DFT results

Within HSE, a gallium–titanium defect pair (Ga(Hf)–Ti(Hf)) in ordered Hf0.5Zr0.5O2 [Pc] (polar orthorhombic phase, Hf and Zr in alternate (001) planes, charge 0, spin 1/2, about C1 symmetry, nucleus: Zr with 7 O at 2.03 to 2.25 Å, 2.18 Å from the atom with the most spin) (remark: hardly checked against measurements for such a metal; a lower, rearranged state exists; the isotropic part is numerically unsure by about 3 MHz; the isotropic part lacks core polarization) is found to have a ⁹¹Zr isotropic hyperfine coupling constant of 5.61 MHz.

the reaction Co(iPr-amd)2(g) + 2 SiH3CH3(g) → CoSi2(s) + 2 CH3CH(CH3)NCCH2(g) + 2 CH3CN(g) + 2 C2H4(g) + 7 H2(g) (iPr-amd: N,N'-diisopropylacetamidinate) was studied in ωB97M(2) with measured sublimation enthalpies and rev-vdW-DF2's formation energy of the solid (remark: the same calculation in ωB97M-V missed its lab check), where its heat of reaction at 298 K (ΔH) equals 6.21 eV.

Within r²SCAN, Zn on Ga's site next to interstitial H in zinc-blende GaP [F-43m] (charge 0) (remark: such values missed their lab check, which had only other elements; one k-point can split like atoms by about 0.3 eV) is found to have a ΔE_B(P 2p) w.r.t. perfect bulk (initial-state approx., 1 atom, 2.4 Å from defect center) of 0.45 eV, a mean initial-state P 2p binding energy shift of 3 atoms at 2.6 Å from the defect centre, relative to the pristine crystal of -0.24 eV, a mean initial-state Ga 2p binding energy shift of 3 atoms at 3.7 Å from the defect centre, relative to the pristine crystal of 0.06 eV, a mean initial-state Ga 2p binding energy shift of 4 atoms at 3.9 Å from the defect centre, relative to the pristine crystal of -0.04 eV and a mean initial-state Ga 2p binding energy shift of 3 atoms at 4.2 Å from the defect centre, relative to the pristine crystal of -0.07 eV.

the O2 interstitial in amorphous In-Ga oxide with a cation ratio of In:Ga = 1:5 (void-adjacent site average) was studied in DD-PBE0 (remark: a learned potential made the glass; not checked against measurements, and a related check on crystals missed), where its (0/2-) level's depth below the conduction band minimum equals 1.37 eV, its (0/-) level's depth below the conduction band minimum equals 1.57 eV and its (-/2-) level's depth below the conduction band minimum equals 1.18 eV.

Within LAK on r2SCAN geometries, an O atom (bonded to 3 In at 2.09 to 2.19 Å) in amorphous In-Ga-Zn oxide (In:Ga:Zn = 3:1:1) (defect-free, quenched sample 6) (remark: such values missed their lab check; a learned potential made the glass) is found to have a nuclear quadrupole coupling constant C_Q of ¹⁷O of 3.84 MHz.

Within r2SCAN+rVV10, Fe-for-Pt substitution in a freestanding 1T-phase PtS2 monolayer is found to have a stable charge state at midgap Fermi level of 0.00 e.

an extra Sn atom in organosilicate glass (SiCOH) with one methyl group to each Si (net charge 0, mean of per-cell minimum-energy sites) was studied in r²SCAN (remark: the glass is a bond-switching model), where its Bader charge of Sn equals 0.95 e and its net magnetic moment (spin) equals 0.0 Bohr magnetons.

A carbon–magnesium defect pair (C(B)–Mg(B)) in hexagonal boron nitride (at the measured lattice, charge -1, spin 1/2, about C1 symmetry, nucleus: N with 1 C at 1.41 Å and 2 B at 1.43 to 1.46 Å, 1.41 Å from the atom with the most spin) was studied in DD-PBE0 on HSE06 geometries (remark: this charge is never the stable one), where its ¹⁴N Fermi contact hyperfine constant equals -4.09 MHz, its dipolar hyperfine coupling T of ¹⁴N (A∥ = A_iso + 2T) equals 0.66 MHz, its ¹⁴N NQCC equals 1.85 MHz and its integrated spin magnetization in the atom's Voronoi volume equals 0.017 electrons.

Within rev-vdW-DF2, an ordered monolayer of the sulfonic acid C18H38O3S (R-SO3H → RSO3* + ½ H2, R = octadecyl) on clean silver (111) surface (areal density 3.97 nm⁻², 2-molecule supercell) (remark: this kind of calculation missed its lab check) is found to have a d_SAM (top uncoated-surface atom to top adsorbate atom, excl. H) of 18.8 Å.

A scandium–tungsten defect pair (Sc(Hf)–W(Hf)) in baddeleyite-type hafnium oxide (charge 0, spin 1/2, about C1 symmetry, nucleus: O with 1 W at 2.13 Å and 3 Hf at 2.17 to 2.28 Å, 2.13 Å from the atom with the most spin) was studied in r2SCAN on HSE06 geometries, where its electric quadrupole interaction constant eQV_zz/h of O-17 equals -2.30 MHz and its integrated spin magnetization in the atom's Voronoi volume equals 0.041 electrons.

aqueous [Pd(C2H4NO2)2] (square planar, singlet, ligand bound by 2 amine N and 2 carboxyl O; ligand, in any protonation state: glycinate) was studied in B3LYP-D4/C-PCM with no outer waters, where its distance from the Pd center to the coordinated carboxyl oxygen equals 2.019 Å and its Pd–N(amine) distance equals 2.055 Å.

Within HSE06 on r2SCAN geometries, a Ga atom (with a share of the trapped electrons; neighbours O at 1.90, 1.90 and 2.05 Å; nearest metal Ga at 2.55 Å; 1.69 Å from the defect) at an O vacancy (charge 0; the missing O was bonded to 3 Ga; nearest metals Ga at 1.5 Å, Ga at 1.7 Å, Ga at 2.9 Å, Ga at 3.0 Å and Zn at 3.5 Å) in amorphous ternary oxide containing gallium and zinc in a mole ratio of 5 to 1 (remark: such values missed their lab check; a learned potential made the glass) is found to have a ⁷¹Ga quadrupolar coupling constant C_Q of 26.4 MHz and an asymmetry parameter η of the electric field gradient tensor of 0.86.